First-principles data

AuScS2 (R-3m, no. 166) by strained cells' stresses (r2SCAN) => longitudinal modulus C_L as entered in AMSET 96 GPa
chalcopyrite MgSiP2 (I-42d, no. 122) by strained cells' levels (r2SCAN, without spin-orbit coupling) => electron deformation potential 3.9 eV
La3In4Ge (I4/mcm, no. 140) by r2SCAN => r2SCAN resistivity of a square wire of width 8 nm at 300 K 199.5 μΩ cm
Ca3Pb2O7 (Cmc21) by r2SCANh => formation enthalpy -2.14 eV/atom
Cu2HgGeTe2Se2 (C2, no. 5) by Boltzmann equation in r2SCAN+rVV10 (remark: without scattering by electrons) => lattice thermal conductivity anisotropy ratio κ_max/κ_min at 300 K (BTE, r2SCAN) 1.28, κ_lat along the lowest-conductivity axis (T = 300 K, BTE, r²SCAN) 1.48 W/mK, mean phonon thermal conductivity κ_ph at 300 K calculated using r2SCAN with van der Waals corrections 1.73 W/mK
Tm6Cu16Al7 (Fm-3m), (331) surface by r2SCAN => surface energy γ 1.69 J/m2
Hg2ZnS3 (Imm2, no. 44) by r2SCAN+rVV10 => cell volume per atom 23.3 A^3/atom
ScTiN2 (I4_1/amd, no. 141), spin-orbit: if heavy by phonons alone in r2SCAN, at 300 K => resistivity due to phonon scattering at 300 K, calculated with the r2SCAN functional and any correction for spin-orbit interaction 23.00 μΩ cm, conduction-electron mean free path at 300 K calculated with r2SCAN plus any correction for spin-orbit interaction 4.8 nm
CoNi4H (R-3m, no. 166) by r2SCAN => theoretical density 8.94 g cm⁻³, signed distance to the hull of all other phases (positive above) 33 meV per atom, E_coh 4.26 eV/atom, D(E_F) 0.82 per eV per atom
Sr4Nb2O9 (P6_3/m, no. 176) by r2SCANh => net magnetic moment μ 0.00 Bohr magnetons per atom
Sc2TiN3 (C2/m, no. 12), (131) slab by r2SCAN => work function φ 2.40 eV
Ba3VO6 (Cmc2_1, no. 36) by r2SCAN => calculated band-gap energy 0.59 eV
Zn3Al2Te6 (C2, no. 5), (130) slab by r2SCAN+rVV10 => surface energy γ 0.52 J/m2
BaNi2Si2 (I4/mmm, no. 139) by r2SCAN => elastic shear modulus 26 GPa, elastic modulus 69 GPa
NdPd4As2 (P42/mnm) by r2SCAN => ratio of the second-largest to the largest principal plasma energy 0.63, flat-surface solar absorptance 41 %, luminous transmittance in daylight (10 nm film) 34 %, plasmonic figure of merit −ε′/ε″ at 633 nm 0.41, 633 nm reflectivity 59 %, difference in %R between polarizations (λ = 633 nm) 9 points
arsenopyrite-type FeAsSe by HSE06 => calculated band-gap energy 1.16 eV [measured: band gap = 0.6 eV (arsenopyrite type, ceramic, thermal gap, from resistivity at 600-900 K, resistivity vs temperature)]
GaTiTaO6 (P4_2nm, no. 102) by an independent-particle absorption spectrum (r2SCAN, shifted to HSE06's gap) => calculated absorption onset offset E_onset − E_g 0.84 eV, Δn(589 nm) 0.136, refractive index at 589 nm 2.28
K2Se5 (P2_12_12_1, no. 19) by r2SCAN+rVV10 => formation enthalpy -0.69 eV/atom
Cs2NaTbCl6 (Fm-3m, no. 225) by r2SCAN+rVV10 => theoretical density 3.62 g cm⁻³, signed distance to the hull of all other phases (positive above) -29 meV per atom
orthorhombic Sr2Si (Pnma, no. 62) by HSE06 => calculated lowest direct bandgap 0.82 eV
K3LiIrO4 (C2/c, no. 15) by HSE06 => calculated lowest direct bandgap 2.57 eV, calculated energy gap including spin-orbit interaction 2.43 eV
brannerite-type MgV2O6 (C2/m, no. 12) by HSE06 => calculated lowest direct bandgap 4.17 eV
La4GeSbTe2 (P2/m, no. 10) by r2SCAN => spectral width of the transparent region above the lowest plasmon frequency 0.14 eV, width of the photon-energy interval showing hyperbolic behaviour 0.00 eV, chroma 3, lightness in CIE L*a*b* colour space 64, colour coordinate a* -3, b* (yellowness/blueness) -1
KGaPH (P3m1, no. 156) by r2SCAN with the gap of HSE06, with independent particles => maximum principal index of refraction at λ = 1550 nm 2.54